Calculations on the Cu2La4O (1 0 0) surface [I4/mmm] (film 9.8 angstroms in thickness) with HSE06 hybrid DFT yield a density of states within about 0.2 eV of the Fermi energy of 0.716 states/eV per atom. With r2SCAN+D3(BJ), we obtain for a sheet of Hf2TaSe6 [R-3] (4 layers) a density of states within about 0.2 eV of the Fermi energy of 0.407 states/eV per atom. Calculations on an isolated sheet of TcAg2Br6 [R-3] (number of layers: 2) with HSE03 yield a density of states within about 0.2 eV of the Fermi energy of 0.820 states/eV per atom. With HISS, we obtain for the AgPd5 (1 0 1) surface [P4/mmm] (film 10.7 angstroms in thickness) a density of states within about 0.2 eV of the Fermi energy of 0.695 states/eV per atom. With v2-sregTM, we obtain for the Sn2Au3Pd2 (0 1 0) surface [C2/m] (film 8.7 angstroms in thickness) (remark: doubtful) a density of states within about 0.2 eV of the Fermi energy of 0.369 states/eV per atom. With WC, we obtain for the (101) surface of PtIn4 [P4/nbm] (4.3 Å film) (remark: doubtful) a density of states within about 0.2 eV of the Fermi energy of 0.487 states/eV per atom. Calculations on GaZn3Pt4 [I4/mmm] with DFT (PBEsol) yield a density of states within about 0.2 eV of the Fermi energy of 0.207 states/eV per atom, an isotropic shear modulus μ (Hill approximation) of 75.19 GPa, a Young's modulus (Voigt–Reuss–Hill average) of 200.9 GPa, a C11 of 287.0 GPa, a C12 of 173.0 GPa and a C13 of 164.5 GPa. Calculations on an isolated sheet of Ge2SbS3 [P2_1/m] (number of layers: 2) with DFT-LDA yield a density of states within about 0.2 eV of the Fermi energy of 0.169 states/eV per atom.